Calculated properties

Pd1 Si1 (Pnma, #62), freestanding 1.23 nm thick membrane with (001) surface orientation, made, 16 atomic layers, both faces Si-terminated and cut 0.73 Å above the next Pd layer / r2SCAN meta-GGA (remark: not checked against measurements) / E − E_bulk per atom at 0 K 0.255 eV per atom / excess energy per unit nominal surface area at 0 K 1.69 J/m²
the gas-phase silylation Ti(CH3)Cl3 + SiHCl3 → Ti(SiCl3)(CH3)Cl2 + HCl / ωB97X-D3(BJ) / molar reaction entropy ΔrS at T = 298 K and p = 1 bar -1.5 J/(mol K) / zero-point energy correction to the reaction enthalpy -9.8 kJ mol⁻¹
Hf1 O4 Zr1 (Pc, #7), Ag-for-Hf substitution (AgHf), net spin 0 μB at charge -1 and 1 μB at charge -2 / HISS / offset ΔQ of the potential energy curve minima for charge states -1 and -2 2.06 amu^½ Å / max. atomic displacement, -1/-2 0.16 Å
a free-standing (100) film of 6 cation layers cut from cubic (Fm-3m) ZrO2, with 1 H2O taken up on each face per 26 Å² cell / r2SCAN on r2SCAN+rVV10 geometries (remark: the same calculation in r2SCAN+rVV10 missed its lab check; the film left that phase as it relaxed, and what it became depends on the search; the bare film was held to its symmetry) / adsorption energy per H₂O relative to the bare film (negative if favorable) -3.903 eV
VSi2 (P6222), randomly placed Si vacancies, 12.2 per 100 lattice sites, or 18% of the Si sites, begun with parallel moments / r2SCAN on PBEsol geometries (remark: some moments ended antiparallel, which may not be the lowest order; the lattice partly rebuilt itself on relaxing; a cell changed shape, which a film might not allow; this functional tends to overestimate metals' moments) / magnetic moment magnitude averaged over atoms 0.09 μB / largest absolute magnetic moment on any atom 1.36 μB
Co monomer on Ni(100) / transition-state theory on r2SCAN+rVV10 with RPBE's prefactor (remark: this method missed its lab check on barriers) / surface-diffusion hop rate per path, lowest-barrier direction, 25 °C 1.4 s⁻¹ / surface-diffusion hop rate per path, lowest-barrier direction, 100 °C 470 s⁻¹ / surface-diffusion hop rate per path, lowest-barrier direction, 250 °C 340000 s⁻¹ / surface-diffusion hop rate per path, lowest-barrier direction, 400 °C 1.3e+07 s⁻¹
gaseous Pt(C2Me2)(CO), name: (2-butyne)(carbonyl)platinum / ωB97M-V//ωB97X-D3(BJ) (remark: not checked against measurements) / electron affinity (adiabatic) 0.66 eV
In-Ga-O in the amorphous phase (In:Ga at. ratio 3:1), O atom (bonded to 4 In; 3.36 Å from the defect) at two interstitial H from a split H2 (charge 0; as one H on metal and a hydroxyl; the metals nearest to either H are In at 1.9 Å, In at 2.4 Å, Ga at 2.4 Å, In at 2.5 Å and In at 2.9 Å) / r2SCAN meta-GGA (remark: such values missed their lab check; a learned potential made the glass; the sign means little, as η is near 1) / nuclear quadrupole coupling constant C_Q of ¹⁷O -2.11 MHz / quadrupolar asymmetry 0.95
Cl-treated α-Al₂O₃(0001) with 5.1 terminal Cl and 5.1 μ-OH per nm², reaction O-H* + Ti(OiPr)4 → O-Ti(OiPr)3* + iPrOH (first ligand exchange), 1.37 nm² cell / transition-state theory on ωB97M-V//r2SCAN+rVV10 (remark: r2SCAN+rVV10 missed its lab check on barriers; a higher saddle may lie on the way; a lower path may exist; the saddle covers only a later part of the step) / log10 of the rate constant in s⁻¹ from an intermediate at 100 °C -30.0 / log10 of the rate constant in s⁻¹ from an intermediate at 200 °C -20.9 / log10 of the rate constant in s⁻¹ from an intermediate at 300 °C -14.9 / log10 of the rate constant in s⁻¹ from an intermediate at 400 °C -10.6
monoclinic HfO2 (P21/c), Ca on Hf's site next to W on Hf's site, charge 0, atom: Ca with 7 O at 2.19 to 2.42 Å, part of the defect / r2SCAN ΔSCF (remark: such values missed their lab check, which had only other elements) / Ca 2p binding energy minus that of calcium substituting for hafnium in charge state -2 0.65 eV / Ca 2p initial-state CLS vs. Ca_Hf (q = -2) 0.65 eV / final-state contribution to the Ca 2p core-level shift relative to Ca on the Hf site in charge state -2 0.00 eV
α-quartz SiO₂(0001) covered with geminal silanols at a density of 9.7 nm⁻², band of the O-H stretch of weakly hydrogen-bonded OH bonded to Si (one mode per cell) at the reacting site after the step O-H* + HfCl4 → O-HfCl3* + HCl, 1.4 nm² cell / DFT (PBEsol) (remark: such values missed their lab check in r2SCAN+rVV10; the product may have lower forms) / harmonic frequency 3597 cm⁻¹
amorphous Ga-Zn oxide (Ga:Zn = 2:1), Ga atom (bonded to 5 O at 1.86 to 2.15 Å), defect-free, quenched sample 5 / HSE06 on r2SCAN geometries (remark: such values missed their lab check; a learned potential made the glass) / ⁷¹Ga quadrupolar coupling constant C_Q -8.4 MHz
In-Zn-O in the amorphous phase (In:Zn at. ratio 5:1), In atom (bonded to 6 O at 2.12 to 2.30 Å), defect-free, quenched sample 6 / r2SCAN meta-GGA (remark: such values missed their lab check, which had only other elements; a learned potential made the glass) / C_Q(¹¹⁵In) 122 MHz / quadrupolar asymmetry 0.82
amorphous Ga-Zn oxide (Ga:Zn = 1:5), Ga atom (neighbours O at 1.83, 1.83 and 1.85 Å; H at 1.61 Å; nearest metal Zn at 2.89 Å; 1.61 Å from the defect) at an O vacancy holding two H (charge +2; as one H on metal and a hydroxyl; the missing O was bonded to 1 Ga and 3 Zn; nearest metals Ga at 1.8 Å, Zn at 1.9 Å, Zn at 2.5 Å, Ga at 3.2 Å and Zn at 3.2 Å) / HSE06 ΔSCF on r2SCAN geometries (remark: not checked against measurements; a learned potential made the glass; without the cell's charged background, about 0.2 eV higher per unit of positive charge) / Ga 2p BE shift vs. mean Ga BE of the defect-free film 0.41 eV
amorphous In-Ga-Zn oxide (In:Ga:Zn = 5:1:6), O atom (bonded to 3 In and 1 Zn at 2.03 to 2.21 Å), defect-free, quenched sample 5 / HSE06 on r2SCAN geometries (remark: such values missed their lab check; a learned potential made the glass) / nuclear quadrupole coupling constant C_Q of ¹⁷O -2.42 MHz
4H-SiC, O–Si defect pair (OC–SiC), 4H polytype, charge +2, on the C site with 4 Si at 1.88 to 1.90 Å and the C site with 4 Si at 1.89 Å, atom: O with 3 Si at 1.87 to 1.88 Å, part of the defect / PBEsol ΔSCF on r2SCAN geometries (remark: such values missed their lab check) / O 1s binding energy minus that of oxygen substituting for carbon in charge state +2 -0.15 eV
the aqueous equilibrium [Ru(OH)4(H2O)2] + H3PO4 ⇌ [Ru(H2PO4)(OH)3(H2O)2] + H2O, ligand, in any protonation state: phosphate / ωB97M-V/SMD//B3LYP-D4 with no outer waters (remark: not checked against measurements, and ωB97M-V/SMD's mean absolute error on binding constants is 9.3 log units) / log10(Keq) at T = 25 °C 8.7 / ΔrG° at 25 °C -49.4 kJ mol⁻¹
the gas-phase oxidative addition WCp2 + HBr → WHCp2Br / transition-state theory with Eckart tunneling on PW6B95-D3(BJ)//ωB97X-D3(BJ) (remark: the same calculation in ωB97M-V missed its lab check on rates; needs a change of spin, so may be far slower; may be far slower at low pressure; a path in another spin may be far faster; strong spin-orbit coupling is left out) / log10 of the high-pressure-limit rate constant (cm³ molecule⁻¹ s⁻¹) for the singlet pathway at 100 °C -14.9 / log10 of the high-pressure-limit rate constant (cm³ molecule⁻¹ s⁻¹) for the singlet pathway at 200 °C -14.6 / log10 of the high-pressure-limit rate constant (cm³ molecule⁻¹ s⁻¹) for the singlet pathway at 300 °C -14.4 / log10 of the high-pressure-limit rate constant (cm³ molecule⁻¹ s⁻¹) for the singlet pathway at 400 °C -14.2
short-circuited Rh(111)/Hf₀.₅Zr₀.₅O₂(111)/Rh(111) capacitor with the film in the ferroelectric Pca2_1 phase, 10 cation planes thick, ordered alloy, fcc Rh strained to fit the film, abrupt single-domain model, polarization counted from cubic fluorite / RPBE on r2SCAN+rVV10 geometries (remark: not checked against measurements) / electric field in the film perpendicular to the interfaces (positive in the polarisation direction) 0.3 MV/cm
reaction in which H₂O₂ in water oxidizes the indium–arsenic bond of the InAs model cluster In(OH)₂(H₂O)-AsH₂, 3 further explicit waters, etchant at 1 mol/L, an alternative to the lowest path found, multistep oxidation / r2SCAN-D4/SMD//B3LYP-D4 (remark: this method missed its lab check; the metal has fewer neighbors than in many solids, so may react far more easily than its film; the metal may hold too few waters; ωB97M-V's barriers on metals are below measured ones) / free energy of activation ΔG_act (25 °C, max. rise from reactants or any prior minimum) 69.5 kJ mol⁻¹
SiH₃SiH₂ on the Si-terminated IrSi(011) surface (axes b < a < c) with a precoverage of 7.6 Si per nm², 1.57 nm² cell / rev-vdW-DF2 / adsorbate net charge from Bader charge analysis 0.10 e / ΔΦ_ads -0.08 eV / highest harmonic vibrational frequency of the adsorbate 2152 cm⁻¹
Ru(10-10) + 13.1 N/nm² (adsorbed on the bare surface), 0.92 nm² cell / r2SCAN+rVV10 (remark: a rebuilt layer, which a real surface needn't reach; r2SCAN+rVV10's magnetism here may be an artefact) / pre-modification mean Bader charge, lifted surface Ru bonded to 3 added N -0.04 e / mean Bader charge after the modification, lifted surface Ru bonded to 3 N of the added atoms 0.95 e / avg. d(Ru–Ru) of intact backbonds before modification (lifted surface Ru bound to 3 added N) 2.608 Å / mean Ru–Ru back-bond length after modification (intact bonds, lifted surface Ru bound to 3 added N) 2.698 Å
Si(100)-(2×1), with one Br on each dimer atom, after replacing 1.7 Br per nm² by F, reaction Br(surface) + 1/2 F2(g) → F(surface) + 1/2 Br2(g), 1.18 nm² cell / HSE06//r2SCAN+rVV10 (remark: r2SCAN+rVV10 missed its lab check on metals) / mean differential reaction energy over the range from zero to this coverage -2.60 eV
gaseous SbO2, name: antimony dioxide / G0W0@ωB97X-D3(BJ)//ωB97X-D3(BJ) (remark: not checked against measurements) / binding energy of occupied level 7, counted from the highest, with levels of like energy grouped 13.7 eV / binding energy of occupied level 8, counted from the highest, with levels of like energy grouped 14.9 eV / binding energy of occupied level 9, counted from the highest, with levels of like energy grouped 17.4 eV / binding energy of occupied level 10, counted from the highest, with levels of like energy grouped 28.0 eV / binding energy of occupied level 11, counted from the highest, with levels of like energy grouped 28.8 eV / binding energy of occupied level 12, counted from the highest, with levels of like energy grouped 30.7 eV